Task: estimate the HSE06 result for a neutral missing vanadium atom (Va(V)) (next to 3 Cr, 7 Mn and 4 V) in Mn3Cr2V4 in P-3m1, No. 164 (36-atom supercell, referenced to the pure elements) (remark: doubtful: it includes the strain energy of another functional's geometry).
Answer: E_form 4.29 eV

Q: What does r2SCAN+SOC give for a neutral missing zirconium atom (v(Zr)) in Ag3ZrSc4 in P4/mmm, No. 123 (32-atom supercell, referenced to the pure elements) (remark: doubtful: it includes the strain energy of another functional's geometry)?
A: The E_form is 2.73 eV.